DFT results

compound & case & functional & remark & ionization energy [eV] \\
\hline
Tl2O & free-standing 2D crystal & HSE06@PBE & - & 5.3 \\
MoSSe & free-standing 2D crystal & DFT (PBE) & doubtful & 6.0 \\
Ge2PBr & free-standing 2D crystal, εxx = +2.4%, other strain components zero, x ∥ shortest lattice vector & DFT (LDA) & - & 5.8 \\
GeTe & free-standing 2D crystal, strained +1% along both in-plane axes & DFT (r2SCAN) & - & 4.5 \\
InOCl & sheet & optB86b-vdW & - & 7.8 \\
WMo3O12 & free-standing 2D crystal & DFT (PBEsol) & doubtful & 8.1 \\
Sb2O3 & sheet & DFT (PBEsol) & - & 5.7 \\
HfZrS4 & free-standing 2D crystal, strained +1.5% along both in-plane axes & DFT (r2SCAN) & - & 6.9 \\
Ga4Te2SeS & free-standing 2D crystal & DFT (PBEsol) & doubtful & 5.5 \\
In3GaS4 & free-standing 2D crystal, strained +0.5% along both in-plane axes & PBE+D3 & doubtful & 6.3 \\
MoSe2 & free-standing 2D crystal, uniaxial ΔL/L0 = +2% along the in-plane direction orthogonal to a shortest lattice vector & hybrid DFT (HSE06) & - & 5.7 \\
In3GaTe2Se2 & free-standing 2D crystal, in-plane uniaxial ε = +2%, ⊥ shortest lattice translation, other dimensions kept constant & SCAN & doubtful & 5.8 \\
CdGeI6 & sheet, +1.6% biaxial strain in its plane & PBE+rVV10L & - & 6.1 \\
TiSnS4 & free-standing 2D crystal, strained +2.4% along both in-plane axes & DFT (PBE) & - & 6.6 \\
PbSn3O4 & free-standing 2D crystal & DFT (PBEsol) & doubtful & 4.8 \\
Mo3S4Se2 & sheet, -0.5% biaxial strain in its plane & DFT (r2SCAN) & doubtful & 6.2 \\
CoPS4 & free-standing 2D crystal & PBE+U & - & 5.9 \\
NbReS4 & free-standing 2D crystal & DFT (r2SCAN) & - & 5.9 \\
WTe2 & free-standing 2D crystal & hybrid DFT (HSE06) & - & 5.0 \\
WMoSe4 & sheet, +0.8% uniaxial strain along a shortest lattice vector & DFT (PBEsol) & - & 5.3 \\
ZrSnS2Se2 & free-standing 2D crystal, strained -1.5% along both in-plane axes & hybrid DFT (HSE06) & doubtful & 6.3 \\
W2Se3Te & free-standing 2D crystal, strained +3.2% along both in-plane axes & RPBE & doubtful & 4.8 \\
Ge2SSe & free-standing 2D crystal, strained +1% along both in-plane axes & HSE06@PBE & - & 5.3 \\
MoW3Se6Te2 & free-standing 2D crystal, in-plane uniaxial ε = +2%, ⊥ shortest lattice translation, other dimensions kept constant & DFT (PBE) & doubtful & 4.8 \\